When a defect pair of magnesium on the silicon site and nitrogen on the oxygen site in quartz (O2Si) [P3_221] is calculated with hybrid DFT (HSE06) (remark: Mg_Si–N_O can rearrange into a lower defect; the host may rearrange around Mg_Si(0)), the E_bind (energy released on pairing) for neutral defects is 2.82 eV. We ran hybrid DFT (HSE06) on Sc on Ga's site next to interstitial Ga in wurtzite GaN [P63mc] (remark: Sc_Ga–Ga_i(+1) has rearranged away from the named sites) and found that its E_bind (energy released on pairing) for (Sc_Ga-Ga_i)^+ formed from Sc_Ga^0 + Ga_i^+ is 0.37 eV. When a defect pair of fluorine on the oxygen site and nitrogen on the oxygen site in rutile O2Sn is calculated with hybrid DFT (HSE06) (remark: F_O–N_O(+6) can rearrange into a lower defect; F_O–N_O(+6) may not be converged; the host may rearrange around F_O–N_O(+6); N_O(+5) can rearrange into a lower defect; N_O(+5) may not be converged; the host may rearrange around N_O(+5)), the E_bind (energy released on pairing) for (F_O-N_O)^6+ formed from F_O^+ + N_O^5+ is -1.12 eV. We ran hybrid DFT (HSE06) on a defect pair of lithium on the gallium site and lithium on the gallium site in beta-Ga2O3 (remark: Li_Ga–Li_Ga(-4) may not be converged) and found that its E_bind (energy released on pairing) for n-type limit, EF = Ec is -1.49 eV. We ran DFT (r2SCAN) on a defect pair of substitutional platinum and substitutional tin in Si-I and found that its E_bind (energy released on pairing) for (Pt_Si-Sn_Si)^2+ formed from Pt_Si^2+ + Sn_Si^0 is 0.18 eV, its E_bind (energy released on pairing) for (Pt_Si-Sn_Si)^+ formed from Pt_Si^+ + Sn_Si^0 is 0.18 eV, its E_bind (energy released on pairing) for (Pt_Si-Sn_Si)^0 formed from Pt_Si^0 + Sn_Si^0 is 0.20 eV and its E_bind (energy released on pairing) for (Pt_Si-Sn_Si)^- formed from Pt_Si^- + Sn_Si^0 is 0.06 eV. When a defect pair of lanthanum on the zirconium site and scandium on the hafnium site in HfO4Zr [Pc] (an ordered alloy) is calculated with PBE0 (remark: the host may rearrange around La_Zr–Sc_Hf(+1); the host may rearrange around La_Zr(+1)), the E_bind (energy released on pairing) for (La_Zr-Sc_Hf)^+ formed from La_Zr^+ + Sc_Hf^0 is 1.14 eV. When a defect pair of sulfur on the arsenic site and tin on the gallium site in zincblende AsGa [F-43m] is calculated with hybrid DFT (HSE06), the E_bind (energy released on pairing) for p-type limit, EF = Ev is -0.48 eV, the E_bind (energy released on pairing) for EF = Ev + Eg/2 is -0.48 eV, the E_bind (energy released on pairing) for n-type limit, EF = Ec is 0.47 eV and the E_bind (energy released on pairing) for neutral defects is 0.47 eV. We ran hybrid DFT (HSE06) on Ti on Hf's site next to Zr on Hf's site in HfO2 [Pca21] (remark: the host may rearrange around Ti_Hf(+2)) and found that its E_bind (energy released on pairing) for (Ti_Hf-Zr_Hf)^2+ formed from Ti_Hf^2+ + Zr_Hf^0 is 0.00 eV.